Computed values

hybrid DFT (HSE06) run on Y5Pb2O12 (No. 12), lattice fixed to that of Y5Ge2O12 finished: calculated band gap = 0.00 eV
PET-OMat-S (machine-learned potential) run on Cu2CdSnSTe3 (No. 8) finished: elastic Debye temperature = 198.8 K
r²SCAN+D3(BJ)+SOC run on Zr4CuSnC2 (No. 187) finished: formation energy = -0.71 eV/atom
HSE06+D3 run on PdS2Cl6 (No. 2), under 3 GPa finished: volume = 22.5 Å³/atom
PBEsol+D3 run on BaSrAl4S4Se4 (No. 21) finished: volume = 24.9 Å³/atom
DFT (r2SCAN) run on silver aluminum sulfide (AgAlS2) (No. 115) finished: density = 3.910 g/cm³, mean distance to the nearest neighbour = 2.341 Å, lattice constant a = 3.727 Å, lattice constant c = 6.084 Å, mean distance from the S site to its 4 nearest neighbours = 2.412 Å [observed: AgAlS2 (chalcopyrite, I-42d): density 3.94 g/cm³]
vdW-DF-cx run on Rb2PbZnF6 (Fm-3m) finished: calculated smallest direct gap = 4.903 eV
mBEEF run on zinc-blende Si0.5Ge0.5 (No. 216), +1.5% uniaxial deformation along [110] finished: energy relative to the unstrained cell = 1.761 meV/atom, uniaxial stress, positive in tension = 1.853 GPa